Simulation summary

Compound & System & Method & Remark & Molecular adsorption energy (negative if bound) [eV] \\
\hline
amorphous SiO$_{2}$ functionalized with 4.1 Si-CH$_{3}$ groups per square nanometer & RuO4 adsorbed, 1.45 nm² supercell & rev-vdW-DF2//r2SCAN+rVV10 & not checked against measurements; a lower, reacted state exists; one patch of a glass that a learned potential made; the slab may have a lower form & -0.43 \\
Cu2O(100) with 5.6 bridging OH per nm² (a model of copper's native oxide) & HfCl4 adsorbed on a full inhibitor layer of butanethiol (bound by BuSH + OH* → C4H9S* + H2O; 5.6 per nm²), less one molecule per cell,, 1.43 nm² cell & r2SCAN+rVV10 & not checked against measurements & -0.41 \\
a-HfO$_{2}$ (6.7 OH/nm²) & tetrakis(dimethylamido)hafnium adsorbed on a full inhibitor layer of hexanethiol (bound by HexSH + OH* → C6H13S* + H2O; 4.2 per nm²), 1.19 nm² supercell & rev-vdW-DF2//r2SCAN+rVV10 & not checked against measurements; one patch of a glass that a learned potential made & -0.63 \\
Cl/Si(100)-(2×1) at one Cl per dimer atom & BCl3 adsorbed, 1.18 nm² supercell & optB88-vdW//r2SCAN+rVV10 & not checked against measurements & -0.34 \\
clean (100) surface of TiN & ZrCl4 adsorbed, 1.16 nm² supercell & rev-vdW-DF2//r2SCAN+rVV10 & not checked against measurements & -3.38 \\
Ru (0001), bare & pentakis(dimethylamido)tantalum adsorbed on a full inhibitor layer of butanethiol (bound by BuSH → C4H9S* + ½ H2; 5.7 per nm²), less one molecule per cell,, 1.57 nm² supercell & r2SCAN+rVV10 & not checked against measurements & -0.69 \\
Mo (110), bare & triisobutylaluminium adsorbed, 1.54 nm² supercell & RPBE//r2SCAN+rVV10 & not checked against measurements & -0.06 \\
W (110), bare & trimethylaluminium adsorbed on a full inhibitor layer of butanethiol (bound by BuSH → C4H9* + S* + ½ H2; 2.7 per nm²), 1.48 nm² supercell & optB88-vdW//r2SCAN+rVV10 & not checked against measurements & -1.03 \\
bare Pt(111) & tricarbonyl(trimethylenemethane)ruthenium adsorbed on a full inhibitor layer of acetylacetone (enol) (bound by Hacac → C5H7O2* + ½ H2; 2.4 per nm²), less one molecule per cell,, 1.67 nm² cell & rev-vdW-DF2//r2SCAN+rVV10 & not checked against measurements & -2.05 \\
a-TiO$_{2}$ (4.1 OH/nm²) & HfCl4 adsorbed on a full inhibitor layer of butanethiol (bound by BuSH + OH* → C4H9S* + H2O; 2.7 per nm²), less one molecule per cell,, 1.46 nm² supercell & r2SCAN+rVV10 & not checked against measurements; one patch of a glass that a learned potential made & -2.03 \\
a-Al$_{2}$O$_{3}$ (7.2 OH/nm²) & trimethylaluminium adsorbed on a full inhibitor layer of acetic acid (bound by AcOH + OH* → C2H3O2* + H2O; 5.4 per nm²), 1.11 nm² supercell & ωB97M-V//r2SCAN+rVV10 & not checked against measurements; one patch of a glass that a learned potential made; the reference layer relaxed to a lower form; the slab has a lower form & -1.35 \\
amorphous Si$_{3}$N$_{4}$ film surface with NH$_{2}$ and NH site densities of 4.3 and 4.3 nm⁻², respectively & Mo(CO)6 adsorbed on a full inhibitor layer of acetylacetone (enol) (bound by Hacac + NH2* → C5H7O2* + NH3; 3.4 per nm²), less one molecule per cell,, 1.16 nm² supercell & optB88-vdW//r2SCAN+rVV10 & not checked against measurements; one patch of a glass that a learned potential made; the slab has a lower form & -0.88 \\
Cu (111), bare & MoCl5 adsorbed on a full inhibitor layer of 3-hexyne (bound by hexyne → C6H9* + ½ H2; 2.7 per nm²), less one molecule per cell,, 1.48 nm² supercell & r2SCAN+rVV10 & not checked against measurements; the inhibitors move aside, over an unknown barrier & -3.73 \\
clean Si$_{0.5}$Ge$_{0.5}$(100)-p(2×2) with buckled dimers & GeCl4 adsorbed, 1.22 nm² supercell & rev-vdW-DF2//r2SCAN+rVV10 & not checked against measurements; one random arrangement of the alloy & -0.45 \\
amorphous Si$_{2}$N$_{2}$O functionalized with NH$_{2}$ at 1.7/nm², OH at 3.4/nm² and NH at 3.4/nm² & tetrakis(dimethylamido)hafnium adsorbed, 1.18 nm² supercell & r2SCAN+rVV10 & not checked against measurements; crowded by its periodic images; one patch of a glass that a learned potential made; the adsorbed molecule has a nearly broken bond; the slab has a lower form & -1.54 \\
amorphous WO$_{3}$ with 4.1 × 10¹⁴ OH/cm² (model of W native oxide) & dichlorobis(cyclopentadienyl)hafnium adsorbed, 1.46 nm² supercell & rev-vdW-DF2//r2SCAN+rVV10 & not checked against measurements; one patch of a glass that a learned potential made & -0.89 \\
Mo native oxide, modeled as a-MoO$_{3}$ with 4.1 OH/nm² & Mo(CO)6 adsorbed, 1.46 nm² supercell & rev-vdW-DF2//r2SCAN+rVV10 & not checked against measurements; one patch of a glass that a learned potential made & -0.61 \\